DFT results

low-density a-InGaZnO4 model with ρ = 5.24 g·cm⁻³, O atom (bonded to 2 In and 1 Zn; to 2 In, 1 Ga and 1 Zn without the defect; 2.17 Å from the defect) at interstitial H (charge +1; as a hydroxyl; nearest metals Zn at 2.5 Å, Zn at 2.5 Å, In at 2.8 Å, In at 2.8 Å and Ga at 2.9 Å) by HSE06 on r²SCAN geometries (remark: such values missed their lab check; a learned potential made the glass; includes a lasting rearrangement of the glass) => oxygen-17 quadrupolar coupling C_Q 2.68 MHz